First-principles data

EtCp elimination from Al(N(CH3)2)2(EtCp)* to Al(N(CH3)2)2* + EtCp* on the Al-terminated Ni2Al3(10-11) slab was studied in rev-vdW-DF2, where its stretched Al-C bond length in the TS geometry (bond breaking) equals 2.84 angstrom, its rigid-slab imaginary frequency at the first-order saddle point, given as a positive number equals 55 1/cm, its Bader charge on the adsorbate in the transition state (net) equals -2.04 e and its zero-point energy contribution to the forward activation barrier equals -0.03 eV.